First-principles data

Compound & System & Theory & Remark & Charge state of lowest formation energy over the whole Si band gap [e] \\
\hline
O dangling bond (backed by one Si) with added H near the interface of SiO2 on Si(111) (model 2) & at a depth of 0.7 Å in amorphous SiO₂ from interface 2 & HISS & one site in one model; shallow levels aren't counted; a lower structure may be missing & 0.00 \\